Calculated properties

Crystal	Symmetry	measured	Theory	Result
SiO2	Pna21	-	DFT-r2SCAN	electron density of states mass 0.55 m_e; effective density of conduction states at 300 K 1e+19 per cm³; distance to the next conduction band 2.79 eV; hole mass 3.0 m_e; hole density of states mass 9.7 m_e; effective density of valence states at 300 K 7.6e+20 per cm³
RbNaTa₂O₆	P4/mmm, no. 123	-	DFT-r2SCAN	electron density of states mass 1.9 m_e; effective density of conduction states at 300 K 6.3e+19 per cm³; distance to the next conduction band 0.00 eV; hole mass 2.1 m_e; hole density of states mass 8.5 m_e; effective density of valence states at 300 K 6.2e+20 per cm³
K₃In₃SnS₈	R3̄m, no. 166	-	r²SCAN+rVV10	electron density of states mass 0.47 m_e; effective density of conduction states at 300 K 8.1e+18 per cm³; distance to the next conduction band 0.81 eV; hole mass 0.94 m_e; hole density of states mass 6.1 m_e; effective density of valence states at 300 K 3.8e+20 per cm³
Na₃Li₃CoBr₈	R3̄m, no. 166	-	r²SCAN+U+rVV10	electron density of states mass 18 m_e; effective density of conduction states at 300 K 1.9e+21 per cm³; distance to the next conduction band of its spin 0.40 eV; hole mass 2.2 m_e; hole density of states mass 3.1 m_e; effective density of valence states at 300 K 1.4e+20 per cm³
Na₈Bi₂Se	Immm, no. 71	-	r²SCAN+rVV10	electron density of states mass 0.080 m_e; effective density of conduction states at 300 K 5.7e+17 per cm³; distance to the next conduction band 1.71 eV; hole mass 0.58 m_e; hole density of states mass 1.2 m_e; effective density of valence states at 300 K 3.3e+19 per cm³
RbGdBeSe₃	Cmcm, no. 63	-	r²SCAN+rVV10	electron density of states mass 0.89 m_e; effective density of conduction states at 300 K 2.1e+19 per cm³; distance to the next conduction band of its spin 0.09 eV; hole mass 0.77 m_e; hole density of states mass 1.6 m_e; effective density of valence states at 300 K 5.3e+19 per cm³
Se	C2221	Se (trigonal, P3121): hole mass = 1.4 m_e (density-of-states)	r²SCAN+rVV10	electron density of states mass 2.3 m_e; effective density of conduction states at 300 K 8.5e+19 per cm³; distance to the next conduction band 0.04 eV; hole mass 0.92 m_e; hole density of states mass 2.2 m_e; effective density of valence states at 300 K 8.1e+19 per cm³
Li₃ScNp₂Se₆	C2/m, no. 12	-	DFT-r2SCAN	electron density of states mass 0.46 m_e; effective density of conduction states at 300 K 7.9e+18 per cm³; distance to the next conduction band of its spin 0.41 eV; distance to the conduction bottom of the other spin 0.34 eV; hole mass 1.1 m_e; hole density of states mass 0.74 m_e
Cs₂AuICl₆	I4/mmm, no. 139	-	r²SCAN+rVV10	electron density of states mass 1.3 m_e; effective density of conduction states at 300 K 3.5e+19 per cm³; distance to the next conduction band 0.00 eV; hole mass 0.12 m_e; hole density of states mass 0.27 m_e; effective density of valence states at 300 K 3.4e+18 per cm³
AgHg2AsO4	Pbam	-	DFT-r2SCAN	electron density of states mass 0.30 m_e; effective density of conduction states at 300 K 4e+18 per cm³; distance to the next conduction band 1.73 eV; hole mass 0.84 m_e; hole density of states mass 0.92 m_e; effective density of valence states at 300 K 2.2e+19 per cm³
Mn₂Cr₃O₁₂	P2₁/c, no. 14	-	r²SCAN+U	electron density of states mass 11 m_e; effective density of conduction states at 300 K 9.2e+20 per cm³; distance to the next conduction band of its spin 0.00 eV; hole mass 34 m_e; hole density of states mass 12 m_e; effective density of valence states at 300 K 1e+21 per cm³
Fr2IBr	R-3m	-	r²SCAN+rVV10	electron density of states mass 0.33 m_e; effective density of conduction states at 300 K 4.7e+18 per cm³; distance to the next conduction band 2.04 eV; hole mass 6.4 m_e; hole density of states mass 12 m_e; effective density of valence states at 300 K 9.8e+20 per cm³
Na2U2O5F2	I4/mmm	-	r²SCAN+U	electron density of states mass 21 m_e; effective density of conduction states at 300 K 2.4e+21 per cm³; distance to the next conduction band of its spin 0.00 eV; hole density of states mass 35 m_e; effective density of valence states at 300 K 5.3e+21 per cm³; distance to the next valence band of its spin 0.00 eV
NaGe₃SbTe₅	R3m, no. 160	-	r²SCAN+rVV10	electron density of states mass 1.8 m_e; effective density of conduction states at 300 K 6.1e+19 per cm³; distance to the next conduction band 0.00 eV; hole mass 0.44 m_e; hole density of states mass 1.5 m_e; effective density of valence states at 300 K 4.6e+19 per cm³
C₁₄H₁₂N₂O₅S	P2₁, no. 4	-	r²SCAN+rVV10	electron density of states mass 9.8 m_e; effective density of conduction states at 300 K 7.7e+20 per cm³; distance to the next conduction band 0.00 eV; hole mass 4.6 m_e; hole density of states mass 9.8 m_e; effective density of valence states at 300 K 7.7e+20 per cm³
Co₂CrO₅	C2/c, no. 15	-	r²SCAN+U	electron density of states mass 7.2 m_e; effective density of conduction states at 300 K 4.8e+20 per cm³; distance to the next conduction band of its spin 0.12 eV; hole mass 1.9 m_e; hole density of states mass 2.6 m_e; effective density of valence states at 300 K 1e+20 per cm³
C₂₄H₃₈Si₂	P1̄, no. 2	-	r²SCAN+rVV10	electron density of states mass 7.4 m_e; effective density of conduction states at 300 K 5e+20 per cm³; distance to the next conduction band 0.80 eV; hole density of states mass 20 m_e; effective density of valence states at 300 K 2.2e+21 per cm³; distance to the next valence band 0.75 eV
C11H13NO4	P-1	-	r²SCAN+rVV10	electron density of states mass 5.2 m_e; effective density of conduction states at 300 K 3e+20 per cm³; distance to the next conduction band 0.17 eV; hole mass 4.9 m_e; hole density of states mass 4.7 m_e; effective density of valence states at 300 K 2.6e+20 per cm³
Na₃PrNd₂Te₆	C2/m, no. 12	-	r²SCAN+rVV10	electron density of states mass 1.1 m_e; effective density of conduction states at 300 K 3.1e+19 per cm³; distance to the next conduction band 0.28 eV; hole mass 0.70 m_e; hole density of states mass 1.3 m_e; effective density of valence states at 300 K 3.9e+19 per cm³
Tl3NpF7	Cm	-	DFT-r2SCAN	electron density of states mass 36 m_e; effective density of conduction states at 300 K 5.4e+21 per cm³; distance to the next conduction band of its spin 0.00 eV; hole density of states mass 28 m_e; effective density of valence states at 300 K 3.6e+21 per cm³; distance to the next valence band of its spin 0.00 eV
Ga2HfCl4F2	C2/m	-	r²SCAN+rVV10	electron density of states mass 2.1 m_e; effective density of conduction states at 300 K 7.4e+19 per cm³; distance to the next conduction band 0.63 eV; hole mass 1.9 m_e; hole density of states mass 5.1 m_e; effective density of valence states at 300 K 2.9e+20 per cm³
NaLiZnH₄	Cmcm, no. 63	-	DFT-r2SCAN	electron density of states mass 0.91 m_e; effective density of conduction states at 300 K 2.2e+19 per cm³; distance to the next conduction band 0.19 eV; hole mass 1.4 m_e; hole density of states mass 1.8 m_e; effective density of valence states at 300 K 6.1e+19 per cm³
MnTaMoO₆	P4₂nm, no. 102	-	r²SCAN+U	electron density of states mass 7.5 m_e; effective density of conduction states at 300 K 5.2e+20 per cm³; distance to the next conduction band of its spin 0.00 eV; hole mass 1.7 m_e; hole density of states mass 5.2 m_e; effective density of valence states at 300 K 3e+20 per cm³
RbNa2Fe3(P2O7)2Cl	C2/c	-	r²SCAN+U	electron density of states mass 13 m_e; effective density of conduction states at 300 K 1.2e+21 per cm³; distance to the next conduction band of its spin 0.00 eV; hole density of states mass 23 m_e; effective density of valence states at 300 K 2.8e+21 per cm³; distance to the next valence band of its spin 0.00 eV